{"formula": "TaMo5Mn2Ru4 intermetallic", "sg": "#107", "xc": "DFT-HSE06", "remark": "doubtful: it includes the strain energy of another functional's geometry", "formation energy from the elements [eV per atom]": 0.4}
{"formula": "Bi2Ge3O9", "sg": "#176", "case": "arsenic replacing bismuth, 1 in 4", "xc": "rVV10", "computed largest E_g near the Fermi energy [eV]": 2.913, "computed ε(lowest unoccupied) − ε(highest occupied) [eV]": 2.913}
{"formula": "plutonium iridium boride (PuIr3B2)", "sg": "#191", "case": "palladium replacing iridium, 1 in 18", "xc": "DFT-PBEsol", "remark": "doubtful", "substitution energy E_sub [eV]": 0.6}
{"formula": "ordered Cd0.5Zn0.5O", "sg": "#115", "case": "aluminum replacing zinc, 1 in 8", "xc": "DFT-HSE06", "computed largest E_g near the Fermi energy [eV]": 1.258, "computed ε(lowest unoccupied) − ε(highest occupied) [eV]": 0.000}
{"formula": "CuSbSnS4", "sg": "#74", "case": "titanium replacing tin, 1 in 4", "xc": "r2SCAN-L", "remark": "doubtful: it includes the strain energy of another functional's geometry", "substitution energy E_sub [eV]": -3.1}
{"formula": "Na2HSI", "sg": "P21/m", "case": "neutral I vacancy, 40-atom cell, from the pure elements", "xc": "PET-OMat-S+D3(BJ) (machine-learned potential)", "energy of formation [eV]": 3.0}
{"formula": "ZrNbSe4", "case": "Sb substituting for Zr in a sheet, 1 in 6", "xc": "DFT-r2SCAN", "substitution energy E_sub [eV]": 3.9}
{"formula": "TiSnS3Se", "sg": "#44", "case": "(110)-oriented surface, 15.1 Å film", "xc": "DFT-r2SCAN", "computed E_g (direct) [eV]": 0.752}
{"formula": "Bi2AsS2", "sg": "#12", "case": "(010)-oriented surface, 4.0 Å film", "xc": "DFT (LDA)", "VBM depth below vacuum [eV]": 5.1}
{"formula": "zirconium zinc nitride (Zr3ZnN)", "sg": "#63", "xc": "HSEsol", "density of electronic states g(E) within roughly 0.2 eV on either side of the Fermi level [states/eV per atom]": 0.526}
{"formula": "indium bismuth selenide (In3BiSe)", "sg": "#11", "case": "(100)-oriented surface, 13.0 Å film", "xc": "DFT-r2SCAN", "computed band-gap energy [eV]": 0.0}
{"formula": "perovskite-type ScRh3B", "case": "neutral boron vacancy defect, 35-atom cell, from the pure elements", "xc": "DFT-r2SCAN", "energy of formation [eV]": 1.0}